First-principles data

gas-phase dissociation As(OH)(OiPr)2⁻ (in loosely held pieces) → As(OH)(OiPr) + OiPr⁻; ωB97M-V//ωB97X-D3(BJ) (remark: not checked against measurements); dissociation energy at 0 K 2.08 eV
gaseous CuHF, name: fluorohydridocopper; binary-encounter-Bethe (BEB) theory on G0W0 levels//ωB97X-D3(BJ) (remark: not checked against measurements); total electron impact ionisation cross-section at 200 eV 4.72 Å²; total electron impact ionisation cross-section at 500 eV 3.33 Å²; total electron impact ionisation cross-section at 1000 eV 2.21 Å²
the gas-phase ligand exchange GeH4 + AlI3 → GeH3I + AlHI2; PW6B95-D3(BJ)//ωB97X-D3(BJ) (remark: not checked against measurements); activation enthalpy ΔH‡ at 298 K for the singlet pathway from isolated reactants 73.8 kJ mol⁻¹
interstitial In near the a-Al<sub>2</sub>O<sub>3</sub>/a-InGa<sub>3</sub>Zn<sub>2</sub>O<sub>8</sub> interface, 1.7 Å into the amorphous InGa3Zn2O8 from interface 1, bonded to 5 O at charge +3, bonded to 3 O + 1 Zn at charge +1, Fermi level at the VBM of amorphous InGa3Zn2O8, against tetragonal In; HISS (remark: one site in one model; includes a wider rearrangement of the stack; not converged with the cell's size; a hybrid's energy for a metal is a doubtful reference; not checked against measurements); defect formation energy in charge state +3 -8.96 eV; defect formation energy in charge state +1 -2.37 eV
gas-phase ion-pair formation e⁻ + GaMe2(SiMe3) → GaMe(SiMe3)⁺ + CH3⁻ + e⁻; CCSD(T)//ωB97X-D3(BJ) (remark: not checked against measurements); thermochemical threshold E<sub>th</sub>(0 K) 8.60 eV
amorphous In-Zn-O with In:Zn = 5:1, O atom (of a hydroxyl; neighbours In at 2.11 Å (which has 6 O), In at 2.25 Å (5 O), In at 2.26 Å (6 O); H at 0.982 Å; 0.98 Å from the defect) at interstitial H (charge -1; as a hydroxyl; nearest metals Zn at 2.2 Å, In at 2.3 Å, In at 2.6 Å, In at 2.8 Å and In at 3.4 Å); LAK on r2SCAN geometries (remark: such values missed their lab check; a learned potential made the glass; it may ionize in a larger cell; metals trap two of the electrons, and in HSE06 such forms are almost never as stable as charge +1); ¹⁷O QCC (C_Q) -5.41 MHz; asymmetry η<sub>Q</sub> of the quadrupole coupling tensor 0.44
α-cristobalite SiO2(101) with 4.9 single silanols per nm², band of the Si-O stretch of O bonded to Mo and Si (mixed with the Mo-O stretch of O bonded to Mo and Si; one mode per cell) at the reacting site after the step O-MoCl3(OH)* + H2O → O-MoCl2(OH)2* + HCl (earlier: MoCl5 binds at O-H and loses Cl as HCl, then H2O replaces the grafted group's Cl with OH, releasing HCl), 1.6 nm² cell; rev-vdW-DF2 (remark: not checked against measurements; the product may have lower forms); infrared intensity per cell for polarization perpendicular to the surface 380 km/mol
bond cleavage in SiH<sub>3</sub>CH<sub>3</sub>* giving SiH<sub>2</sub>CH<sub>3</sub>* + H* on Si-terminated C54-TiSi<sub>2</sub>(111) after preadsorption of 15.4 F atoms nm⁻², slab cell with a surface area of 1.36 nm²; rev-vdW-DF2 (remark: this method missed its lab check on clean surfaces' barriers; the layer has a lower arrangement that the search missed; the surface itself rearranges; counts from the reactant's rearranged layer; the top may be too high, as its layer is in a higher form than the reactant's; may include a further rebuilding of the surface); E<sub>TS</sub> relative to the gas-phase reactant 1.74 eV
AlN in P63mc, ordered alloy with B on 1 of 8 Al sites, wurtzite structure, neutral Al7BN8 cell of symmetry P3m1, in shear on (10-10) along [-12-10], other stresses relaxed; DFT (r2SCAN) (remark: not checked against measurements; the structure may change to another form before the highest stress; earlier instabilities weren't tested); engineering shear strain γ at the ideal shear strength 20 %; change in ideal shear strength relative to the pure host -18.4 %
amorphous In-Ga-Zn oxide (In:Ga:Zn = 2:3:1), O atom (bonded to 2 In, 1 Ga and 1 Zn; 3.21 Å from the defect) at interstitial H (charge -1; as H on metal; nearest metals In at 1.7 Å, In at 3.0 Å, Ga at 3.1 Å, Ga at 3.3 Å and Ga at 3.6 Å); LAK on r2SCAN geometries (remark: such values missed their lab check; a learned potential made the glass; usually not the lowest form at this charge); ¹⁷O QCC (C_Q) -2.37 MHz
amorphous In-Ga-Zn oxide (In:Ga:Zn = 3:2:1), O atom (of a hydroxyl; neighbours Zn at 2.03 Å (which has 4 O), In at 2.23 Å (5 O), In at 2.24 Å (6 O); H at 0.969 Å; 0.97 Å from the defect) at interstitial H (charge +1; as a hydroxyl; nearest metals Zn at 2.3 Å, In at 2.4 Å, In at 2.6 Å, In at 2.7 Å and In at 3.5 Å); HSE06 ΔSCF on r2SCAN geometries (remark: a learned potential made the glass; without the cell's charged background, about 0.2 eV higher per unit of positive charge); core-electron binding energy shift ΔCEBE of O 1s from the O mean in the defect-free film 1.59 eV
wet-etch step in which aqueous OH⁻ cleaves Si(OH)<sub>3</sub>-F at the Si-F bond, 4 additional explicit H₂O, etchant at 1 mol L⁻¹, associative reaction path; PBE0-D3(BJ)/SMD//B3LYP-D4 (remark: this method missed its lab check); Gibbs energy change ΔG for forming the prereaction complex from the separated reactants at 25 °C -25.8 kJ mol⁻¹; G<sub>rel</sub> of the 1st TS (Si–O formation with 2-fold H transfer, 25 °C, separated reactants as reference) 21.4 kJ mol⁻¹; G(adduct intermediate) − G(separated reactants) at 25 °C -14.9 kJ mol⁻¹; Gibbs free energy of TS2 (Si–F bond cleavage) relative to the separated reactants at 25 °C 1.1 kJ mol⁻¹; relative Gibbs energy of the post-reaction complex (25 °C, separated reactants as zero) -41.7 kJ mol⁻¹
GaN, N–Fe complex (N<sub>i</sub>–Fe<sub>Ga</sub>), charge +1, spin 5/2, about C1 symmetry, nucleus: N with 1 N at 1.25 Å, 2 Ga at 2.01 to 2.09 Å and 1 Fe at 2.03 Å, part of the defect, 2.03 Å from the atom with the most spin; PBEsol on HSE06 geometries (remark: a state with opposed spins is lower; not HSE06's ground state); isotropic part of the nitrogen-14 hyperfine tensor 2.58 MHz; axial part b of the ¹⁴N hyperfine interaction (A∥ = a<sub>iso</sub> + 2b) 2.85 MHz; C<sub>Q</sub>(¹⁴N) -0.72 MHz; spin density integrated over the atom's Voronoi cell 0.239 electrons
reaction Mo(CH3C(O)CC(CH3)O)(acac)* → Mo(acac)* + CH3C(O)CC(CH3)O* on Mo(110) precovered with 11.4 O per nm², 1.75 nm² cell, acac: acetylacetonate; optB88-vdW//rev-vdW-DF2 (remark: this method puts whole depositions too far uphill; the layer rearranges into a higher form than its reference, and a lower one may exist; an adsorbed state may be short-lived; the layer has a lower arrangement that the search missed); ΔE<sub>rxn</sub> (species adsorbed separately) -1.54 eV
amorphous In-Ga oxide (In:Ga = 1:5), O atom (neighbours Ga at 1.87 Å (which has 4 O), Ga at 1.90 Å (5 O), Ga at 2.15 Å (3 O); 3.08 Å from the defect) at an O vacancy holding one H (charge -1; as H on metal; the missing O was bonded to 3 Ga; nearest metals Ga at 1.8 Å, Ga at 1.8 Å, Ga at 2.0 Å, Ga at 3.3 Å and Ga at 3.6 Å); HSE06 on r2SCAN geometries (remark: such values missed their lab check; a learned potential made the glass; metals trap two of the electrons, and in HSE06 such forms are almost never as stable as charge +1); ¹⁷O QCC (C_Q) 6.34 MHz; asymmetry η<sub>Q</sub> of the quadrupole coupling tensor 0.18
a-HfO<sub>2</sub>/a-In<sub>3</sub>GaZn<sub>2</sub>O<sub>8</sub> stack, O atom (bonded to 3 Hf at 2.04 to 2.31 Å; 5.0 Å from the defect's centre; 4.2 Å into the amorphous HfO2 from the interface) at an O vacancy (charge 0; 0.4 Å into the amorphous HfO2 from the interface) in a stack; hybrid DFT (HSE06) (remark: one small model of the interface); ground-state IAO charge of O -0.79 e
reaction Ni(iPr-amd)2* → Ni(CH3CH(CH3)NC(CH2)NCH(CH3)CH3)(iPr-amd)* + H* on Ni/Si-terminated NiSi(111) precovered with 2.6 H per nm², 1.54 nm² cell, iPr-amd: N,N'-diisopropylacetamidinate; harmonic transition-state theory on r2SCAN+rVV10//rev-vdW-DF2 (remark: the same calculation in rev-vdW-DF2 missed its lab check on clean surfaces' barriers; the layer rearranges into a higher form than its reference, and a lower one may exist; the barrier may be far too high, as the path may not begin at the reactant's lowest pose; may be too fast, as any rise to the separated fragments isn't counted); log10(k<sub>1</sub>/s⁻¹), forward step, T = 200 °C -4.3; log10(k<sub>1</sub>/s⁻¹), forward step, T = 300 °C -1.3; log10(k<sub>1</sub>/s⁻¹), forward step, T = 400 °C 0.8
hydrogen-terminated silicon (100) in the 2×1 reconstruction (one H at each end of every dimer), one impact of a neutral 15 eV Ar atom, incident along the normal, aimed at a point 0.1 Å from the middle of the widest gap between the top atoms, on a line that passes 1.91 Å from Si 1.2 Å below the top and 0.15 Å from Si 2.5 Å below the top, slab at 0 K, depth below the host's uppermost atom (above it counts as negative); r2SCAN molecular dynamics (remark: one trajectory, not a mean); kinetic energy of the target slab 50.3 fs into the simulation 2.92 eV; kinetic energy of the target slab 59.1 fs into the simulation 5.07 eV; kinetic energy of the target slab 142.7 fs into the simulation 2.14 eV; kinetic energy of the target slab 268.1 fs into the simulation 2.95 eV; kinetic energy of the target slab 382.5 fs into the simulation 3.89 eV; kinetic energy of the target slab 448.5 fs into the simulation 4.91 eV
C<sub>2</sub>H<sub>6</sub> adsorbate on hydroxylated rutile SnO<sub>2</sub>(110) with surface densities of 4.7 nm⁻² terminal OH and 4.7 nm⁻² bridging OH, non-dissociative adsorption, θ = 0.78 nm⁻²; r2SCAN+rVV10 (remark: not checked against measurements; depends on the slab's thickness); adsorption energy, defined as E(adsorbate/surface) − E(surface) − E(free adsorbate) -0.26 eV
interstitial H in amorphous Ga-Sn-Zn oxide (Ga:Sn:Zn = 1:2:4), mean over sites; HSE06 (relaxed in HSE06) (remark: a learned potential made the glass; not checked against measurements; the RPA puts such levels lower in energy); E<sub>CBM</sub> - E(1+/1-) -0.32 eV; E<sub>c</sub> − E(+1/-1), both charge states taken after any downhill hop -0.32 eV; E<sub>CBM</sub> − ε(+1/-1) (hydride only for q = -1) -0.85 eV
wurtzite-type Ga<sub>0.67</sub>Sc<sub>0.33</sub>N(0001) capacitor with N-terminated VN(111) electrodes at zero bias, 8 cation layers thick, ordered alloy with zigzag minority-cation chains, rock-salt VN strained to match the film, abrupt single-domain model, interface with the polarization pointing toward it; r2SCAN+rVV10 (remark: not checked against measurements; an electrode reconstructed); areal density of contacts between gallium in the film and nitrogen in the electrode 3.5 per nm²; length of the shortest contact between gallium in the film and nitrogen in the electrode 1.99 Å; interatomic distance averaged over Ga(film)···N(electrode) contacts 1.99 Å; areal density of contacts between scandium in the film and nitrogen in the electrode 10.6 per nm²; length of the shortest contact between scandium in the film and nitrogen in the electrode 2.33 Å; interatomic distance averaged over Sc(film)···N(electrode) contacts 2.34 Å
amorphous In-Zn-O with In:Zn = 1:3, Zn atom (bonded to 4 O; 3.53 Å from the defect) at an O vacancy (charge +2; the missing O was bonded to 1 In and 3 Zn; nearest metals Zn at 2.1 Å, Zn at 2.1 Å, In at 2.5 Å, Zn at 2.8 Å and In at 3.3 Å); HSE06 on r2SCAN geometries (remark: such values missed their lab check; a learned potential made the glass); ⁶⁷Zn NQCC (C_Q) -15.8 MHz
amorphous In-Zn oxide (In:Zn = 1:1), Zn atom (bonded to 4 O; 3.41 Å from the defect) at an O vacancy (charge 0; the missing O was bonded to 1 In and 2 Zn; nearest metals Zn at 1.4 Å, Zn at 1.7 Å, In at 1.9 Å, Zn at 3.4 Å and Zn at 3.5 Å); DFT (r2SCAN) (remark: such values missed their lab check; a learned potential made the glass); ⁶⁷Zn NQCC (C_Q) 24.7 MHz; asymmetry η<sub>Q</sub> of the quadrupole coupling tensor 0.62
reaction Ru(tmm)(CO)3* → Ru(CO)3* + tmm* on Ru(10-15) precovered with 2.4 tmm per nm², 1.69 nm² cell, tmm: trimethylenemethane; harmonic transition-state theory on rev-vdW-DF2 (remark: this method missed its lab check on clean surfaces' barriers; a ligand is bound by another atom than usual; the barrier may be far too high, as the path may not begin at the reactant's lowest pose; may be too fast, as any rise to the separated fragments isn't counted); log10(k<sub>1</sub>/s⁻¹), forward step, T = 200 °C 8.6; log10(k<sub>1</sub>/s⁻¹), forward step, T = 300 °C 9.6; log10(k<sub>1</sub>/s⁻¹), forward step, T = 400 °C 10.4